First-principles data

Task: estimate the DFT (PBEsol) result for the Mn-containing symmetric tilt CSL boundary Σ13 (320)[001] in fcc-Cu (areal solute density 1.45 atoms/nm²) (remark: the same calculation in r2SCAN missed its lab check).
Answer: impurity segregation energy at its preferred segregation site, relative to its preferred site in bulk copper (negative if bound) -0.28 eV